Computed values

At the rev-vdW-DF2 level, Y3C6Te4 (space group P-3m1) shows a formation energy of -0.73 eV/atom.

At the HSEsol level, La2Ti4O11 (space group P21) shows a formation energy of -3.39 eV/atom.

At the r2SCAN meta-GGA level, SrCuAl3 (space group I4mm) shows a formation energy of -0.30 eV/atom.

According to r2SCAN meta-GGA, KNaZnIn2O5 (space group P3m1) has a formation energy of -1.79 eV/atom.

According to r2SCAN meta-GGA, epsilon-VO(PO4) (space group Cc) has a formation energy of -2.44 eV/atom. Experimentally, VO(PO4) (phase not stated) has a formation enthalpy of -2.4556 eV/atom (298 K).

According to r2SCAN meta-GGA, Ir6Sn5Bi (space group P-62m) has a formation energy of -0.19 eV/atom.

According to DFT (PBEsol), BaZn(BO3)F (space group P-6) has a formation energy of -2.62 eV/atom.

According to r2SCAN meta-GGA, BiSbCl6 (space group Pmn21) has a formation energy of -1.08 eV/atom.